Calculated properties

We ran r²SCAN+rVV10 on CaCd7Al4As4S8 (space group R3m) and found that its formation enthalpy is -0.8 eV per atom.
When orthorhombic MnFeP is calculated with r2SCAN, the formation enthalpy is -0.5 eV per atom.
We ran HSEsol on RbK2NbSe4 (space group I-42m) and found that its formation enthalpy is -1.2 eV per atom.
We ran r2SCAN on Ti2GeO2 (space group P1) and found that its formation enthalpy is -2.2 eV per atom.
When Tl2MnF6 (space group F-43m) is calculated with HSE06, the formation enthalpy is -2.2 eV per atom.
We ran r2SCAN on HfAl3Si (space group Pmma) and found that its formation enthalpy is -0.3 eV per atom.
When GaZr2MoN5 (space group C2/m) is calculated with r2SCAN, the formation enthalpy is -1.1 eV per atom.
We ran r2SCAN on ZnTiN2 (space group P3m1) and found that its formation enthalpy is -1.0 eV per atom.
When calcium tetrahydroborate (Ca(BH4)2) (space group P-4n2) is calculated with r2SCAN, the formation enthalpy is -0.4 eV per atom.
We ran r2SCAN on MgFeC (space group P4/nmm) (spin polarization neglected) and found that its formation enthalpy is 0.4 eV per atom.
We ran r²SCAN+rVV10 on Mn2Rh2S5 (space group P3m1) and found that its formation enthalpy is -0.8 eV per atom.
We ran r2SCAN on V3Cr5Ag2 (space group P4mm) and found that its formation enthalpy is 0.1 eV per atom.
We ran r2SCAN on MgZn2P2 (space group P-3m1) and found that its formation enthalpy is -0.5 eV per atom.
We ran r²SCAN+rVV10 on Al2GeSb2 (space group Pmn2_1) and found that its formation enthalpy is -0.2 eV per atom.
When CaCrSb (space group P-62m) is calculated with r²SCAN+rVV10, the formation enthalpy is -0.7 eV per atom.
We ran r²SCAN+U on NaMn4FeW2O12 (space group P1) and found that its formation enthalpy is -2.1 eV per atom.